First-principles data

When monoclinic Y₄O₄(O₂)F₂ (C2/m, monoclinic) is calculated with r2SCAN, the density is 5.22 g/cm³ and the cohesive energy is 6.66 eV/atom. When the (310) surface of cubic Li₇AsO₂ (Fd-3m, cubic) is calculated with r2SCAN (remark: perhaps lowered by a distortion), the surface energy is 0.5 J/m2. When orthorhombic zirconium pentatelluride (Cmcm, orthorhombic) is calculated with r2SCAN+D4, the shear modulus is 11 GPa and the Young's modulus is 29 GPa. In the lab, ZrTe5 (Cmcm) shows a Young's modulus of 110 GPa (orthorhombic, single crystal, 298 K, approximate value, flexural, vibrating reed). We ran r2SCAN+rVV10 on NaBi3Se5 (C2/m) and found that its calculated band gap is 1.1 eV. When the (101) surface of orthorhombic TlAsS₃ (Immm, orthorhombic) is calculated with r2SCAN+rVV10, the surface energy is 0.2 J/m2. We ran r2SCAN+rVV10 on tetragonal Cd₃BeTe₄ (I-42m, tetragonal) and found that its formation energy is -0.5 eV/atom. We ran r2SCAN on Sc2CoAs (Pmmn) and found that its net magnetic moment is 0.0 μB/atom. When Y7In3O2 (I4/mmm) is calculated with r2SCAN, the formation energy is -1.4 eV/atom.